crystal, space group, system, method, remark, unpaired-electron count n_unp at a net charge of 0, unpaired-electron count n_unp at a net charge of -1
Sr9Cu2Zn4O14, C2/m, "Cu on Zn's site, site 4i at 0.4 0 0.46", r²SCAN with HSE06 band edges, further charges may be stable, 1, 0.00